First-principles data

formula & symmetry & case & theory & remark & result \\
\hline
wurtzite aluminum nitride & P6₃mc & Si atom occupying a N lattice site, net spin 1 μB at charge 0 and 0 μB at charge -1 & HSE06 & - & transition level above valence band (0/-1) 2.93 eV; transition level below conduction band (0/-1) 2.66 eV \\
aqueous cleavage of the B-O bond of B(OH)2-OSi(OH)3 (a cluster model of borosilicate glass) by water (helped by ethylenediamine) & - & 3 further explicit waters, etchant at 1 mol/L, associative path & ωB97M-V/SMD//B3LYP-D4 & this method missed its lab check; in ωB97M-V/SMD it lies below a neighboring minimum, so is no barrier from that side & Gibbs energy of the second transition state relative to the separated reactants (2 H transfers, 25 °C) 30.6 kJ/mol \\